First-principles data

According to r2SCAN, La$_4$GaC (Cmc2$_1$, No. 36) has a La–C nearest-neighbor distance of 2.49 angstrom and a La–Ga nearest-neighbor distance of 3.29 angstrom. According to r2SCAN, Sc4Ir2PdZn (R-3m) has a Sc–Ir nearest-neighbor distance of 2.80 angstrom, a Sc–Pd nearest-neighbor distance of 2.81 angstrom and a Sc–Zn nearest-neighbor distance of 2.82 angstrom. At the r2SCAN level, V$_3$Fe$_8$Al (P3m1, No. 156) shows a nearest-neighbour spacing d(Fe–Fe) of 2.35 angstrom, a V–Fe nearest-neighbor distance of 2.70 angstrom and a Fe–Al nearest-neighbor distance of 2.76 angstrom. According to r2SCAN+rVV10, ThSe$_2$I$_2$ (C2/m, No. 12) has a nearest-neighbour spacing d(Se–Se) of 2.36 angstrom, a Th–Se nearest-neighbor distance of 2.97 angstrom and a Th–I nearest-neighbor distance of 3.16 angstrom. At the r2SCAN level, Nb3V2Ge3 (P63/mcm) shows a nearest-neighbour spacing d(V–V) of 2.53 angstrom, a V–Ge nearest-neighbor distance of 2.61 angstrom and a Nb–Ge nearest-neighbor distance of 2.63 angstrom. According to r2SCAN, Rh2PdGa3 (P4/mmm) has a Rh–Ga nearest-neighbor distance of 2.60 angstrom and a Pd–Ga nearest-neighbor distance of 2.69 angstrom. According to r2SCAN, LaPd4Cu (Cmmm) has a Pd–Cu nearest-neighbor distance of 2.59 angstrom and a La–Pd nearest-neighbor distance of 2.98 angstrom. At the r2SCAN+rVV10 level, K$_5$AsS$_4$Cl$_2$ (Amm2, No. 38) shows an As–S nearest-neighbor distance of 2.17 angstrom, a K–S nearest-neighbor distance of 3.08 angstrom and a K–Cl nearest-neighbor distance of 3.10 angstrom. According to r2SCAN, ordered Sr$_{0.25}$Ca$_{0.75}$ (Imm2, No. 44) has a nearest-neighbour spacing d(Ca–Ca) of 3.99 angstrom and a Sr–Ca nearest-neighbor distance of 4.02 angstrom. At the r2SCAN level, Ag$_6$Zn$_{12}$Al (R-3, No. 148) shows a nearest-neighbour spacing d(Zn–Zn) of 2.60 angstrom, an Ag–Zn nearest-neighbor distance of 2.62 angstrom and a Zn–Al nearest-neighbor distance of 2.68 angstrom. At the r2SCAN+rVV10 level, La2BiTe (I41/amd) shows a La–Bi nearest-neighbor distance of 3.26 angstrom and a La–Te nearest-neighbor distance of 3.27 angstrom. At the r2SCAN level, WCo4Ni15 (P4/mmm) shows a Co–Ni nearest-neighbor distance of 2.45 angstrom, a nearest-neighbour spacing d(Ni–Ni) of 2.46 angstrom and a W–Ni nearest-neighbor distance of 2.49 angstrom. At the r2SCAN level, LaCuZnSi$_2$ (I-4m2, No. 119) shows a nearest-neighbour spacing d(Si–Si) of 2.40 angstrom, a Cu–Si nearest-neighbor distance of 2.47 angstrom, a Zn–Si nearest-neighbor distance of 2.47 angstrom and a La–Si nearest-neighbor distance of 3.21 angstrom. At the r2SCAN level, CrMn$_3$Ga$_2$C$_2$ (P3m1, No. 156) shows a Cr–C nearest-neighbor distance of 1.98 angstrom, a Mn–C nearest-neighbor distance of 1.98 angstrom, a Cr–Ga nearest-neighbor distance of 2.65 angstrom and a Mn–Ga nearest-neighbor distance of 2.65 angstrom. At the r2SCAN+rVV10 level, Ag2GaScSe4 (I-4) shows a Ga–Se nearest-neighbor distance of 2.41 angstrom, a Sc–Se nearest-neighbor distance of 2.57 angstrom and an Ag–Se nearest-neighbor distance of 2.63 angstrom. At the r2SCAN level, Ag$_3$In (I4/mmm, No. 139) shows a nearest-neighbour spacing d(Ag–Ag) of 2.94 angstrom and an Ag–In nearest-neighbor distance of 2.95 angstrom. At the r2SCAN level, shandite-type Ni$_3$Pb$_2$Se$_2$ (R-3m, No. 166) shows a Ni–Se nearest-neighbor distance of 2.28 angstrom and a Ni–Pb nearest-neighbor distance of 2.83 angstrom. At the r2SCAN+rVV10 level, C$_{11}$H$_9$Cl$_2$NO$_5$ (P-1, No. 2) shows a H–O nearest-neighbor distance of 0.98 angstrom, a H–N nearest-neighbor distance of 1.05 angstrom, a C–H nearest-neighbor distance of 1.08 angstrom, a C–O nearest-neighbor distance of 1.23 angstrom, a nearest-neighbour spacing d(C–C) of 1.37 angstrom and a C–Cl nearest-neighbor distance of 1.73 angstrom. According to r2SCAN+rVV10, CdS (P4$_2$/mnm, No. 136) has a Cd–S nearest-neighbor distance of 2.50 angstrom. At the r2SCAN level, SrLa$_5$In$_3$ (P-62m, No. 189) shows a La–In nearest-neighbor distance of 3.25 angstrom, a nearest-neighbour spacing d(La–La) of 3.25 angstrom and a nearest-neighbour spacing d(Sr–Sr) of 3.54 angstrom. According to r2SCAN, YbGeTeO$_6$ (P312, No. 149) has a Ge–O nearest-neighbor distance of 1.91 angstrom, a Te–O nearest-neighbor distance of 1.97 angstrom and an Yb–O nearest-neighbor distance of 2.36 angstrom. According to r2SCAN, NaP$_4$N$_7$ (C2/c, No. 15) has a P–N nearest-neighbor distance of 1.57 angstrom and a Na–N nearest-neighbor distance of 2.43 angstrom. According to r2SCAN, Cu$_2$Au$_2$In (C2/m, No. 12) has a nearest-neighbour spacing d(Cu–Cu) of 2.65 angstrom, a Cu–Au nearest-neighbor distance of 2.71 angstrom and an Au–In nearest-neighbor distance of 2.80 angstrom. According to r2SCAN+rVV10, CsGaAl$_2$Cl$_8$ (R-3, No. 148) has an Al–Cl nearest-neighbor distance of 2.14 angstrom, a Ga–Cl nearest-neighbor distance of 3.01 angstrom and a Cs–Cl nearest-neighbor distance of 3.59 angstrom. According to r2SCAN+rVV10, Co$_5$PtTe$_{12}$ (C2/m, No. 12) has a Co–Te nearest-neighbor distance of 2.53 angstrom and a Pt–Te nearest-neighbor distance of 2.67 angstrom. According to r2SCAN, YZrZn$_4$ (Pmmm, No. 47) has a nearest-neighbour spacing d(Zn–Zn) of 2.42 angstrom, a Zr–Zn nearest-neighbor distance of 2.97 angstrom and an Y–Zn nearest-neighbor distance of 3.05 angstrom. According to r2SCAN, HfNbN (P3m1, No. 156) has a Hf–N nearest-neighbor distance of 2.22 angstrom and a Nb–N nearest-neighbor distance of 2.22 angstrom. According to r2SCAN+rVV10, Mn$_2$AsTe$_2$ (R-3m, No. 166) has a Mn–As nearest-neighbor distance of 2.63 angstrom and a Mn–Te nearest-neighbor distance of 2.70 angstrom. At the r2SCAN level, Mn$_2$Co$_4$AlGe (R-3m, No. 166) shows a Co–Ge nearest-neighbor distance of 2.44 angstrom, a Mn–Co nearest-neighbor distance of 2.44 angstrom and a Co–Al nearest-neighbor distance of 2.46 angstrom. According to r2SCAN+rVV10, Tl$_2$CeNdS$_4$ (P2/m, No. 10) has a Nd–S nearest-neighbor distance of 2.85 angstrom, a Ce–S nearest-neighbor distance of 2.86 angstrom and a Tl–S nearest-neighbor distance of 3.23 angstrom. According to r2SCAN, La$_2$PdAg$_2$ (Amm2, No. 38) has a Pd–Ag nearest-neighbor distance of 2.77 angstrom, a La–Pd nearest-neighbor distance of 3.04 angstrom and a La–Ag nearest-neighbor distance of 3.10 angstrom. At the r2SCAN+rVV10 level, Cs2NaBAs2 (C2/m) shows a B–As nearest-neighbor distance of 1.87 angstrom, a Na–As nearest-neighbor distance of 2.96 angstrom and a Cs–B nearest-neighbor distance of 3.41 angstrom.